First-principles data

amorphous Si3N4 with 4.3 NH2 and 4.3 NH per nm² versus amorphous SiO2 with 4.1 OH per nm², initial uptake of (1-ethyl-1,4-cyclohexadiene)(ethylbenzene)ruthenium with no inhibitor, precursor at 10 Pa by transition-state theory on r2SCAN+rVV10 (no better than guessing on published processes) (remark: this method missed its lab check on sticking probabilities; first steps on ideal surfaces, not a film's selectivity; one patch of a glass that a learned potential made; the limits are for a further step that takes 1 s or no time; the reference surface relaxed to a lower form; the slab has a lower form; this approach missed its lab check on selectivity; uptake on Si3N4 is rough; uptake on SiO2 is rough) => log₁₀ of uptake rate on Si3N4 over SiO2 (lower limit, 150 °C) -18.1, log₁₀ of uptake rate on Si3N4 over SiO2 (lower limit, 250 °C) -14.5, log₁₀ of uptake rate on Si3N4 over SiO2 (lower limit, 350 °C) -11.8, upper limit of log10 of the uptake rate on Si3N4 over that on SiO2 at 150 °C -11.5, upper limit of log10 of the uptake rate on Si3N4 over that on SiO2 at 250 °C -7.3, upper limit of log10 of the uptake rate on Si3N4 over that on SiO2 at 350 °C -4.2